Calculated properties

In2AsSb (I-42d) by r2SCAN -> energy of formation -0.31 eV per atom
Ta2NbGaN (Cmc21) by PET-OMat-S (machine-learned potential) -> volume 14.7 Å³ per atom
AlPt3 (I4/mcm), point defect As_Al, on 1 of 8 sublattice sites by r2SCAN-L -> density of states within about 0.4 eV of the Fermi level 0.507 states/eV per atom
RhLaAsO(100) surface (P4/nmm), 6.1-Å-thick slab by LDA -> density of states within about 0.2 eV of the Fermi level 0.496 states/eV per atom
Sc8C3N (R-3m), neutral point defect V_Sc (next to 3 C), 24 atoms/cell by LDA -> density of states within about 0.4 eV of the Fermi level 0.799 states/eV per atom
BiIrSc (F-43m), neutral point defect Sc_Ir, 24 atoms/cell by HSE06 -> density of states within about 0.4 eV of the Fermi level 0.481 states/eV per atom
Sn2Pd2La(100) surface (C2/m), 8.4-Å-thick slab by PET-OMat-S (machine-learned potential) -> surface energy 0.84 J/m²
In2PSb(110) surface (I-42d), 8.8-Å-thick slab by HISS (remark: doubtful: it includes the strain energy of another functional's geometry) -> surface energy 0.59 J/m²
CaBa4F10 (I4/m) by TM -> computed widest gap near the Fermi level 6.304 eV, computed gap between filled and empty levels 6.304 eV
InSc2YN (P2/m), point defect W_Sc, on 1 of 12 sublattice sites by optB88-vdW (remark: doubtful: it includes the strain energy of another functional's geometry) -> substitution energy 2.70 eV
Sc6CN2 (C2/m) by PET-OMAD-S (machine-learned potential) -> energy of formation -1.12 eV per atom
Ag2SiSe3(010) surface (Cmc21), 10.8-Å-thick slab by r2SCAN -> ionization potential 5.54 eV
Nb3TiCN3(11-20) surface (R3m), 6.2-Å-thick slab by PBEsol -> surface energy 2.78 J/m²
YRuSb2 (P4/nmm) by PET-MAD-S 1.6 (machine-learned potential) -> volume 23.0 Å³ per atom
Al5Co4Fe (P4/mmm) by OFR2 (remark: doubtful: it includes the strain energy of another functional's geometry) -> energy of formation -0.55 eV per atom
HgCd4MgS6 (Cm), neutral point defect V_S (site 6 of 6), 36 atoms/cell by LDA -> computed widest gap near the Fermi level 1.306 eV, computed gap between filled and empty levels 1.306 eV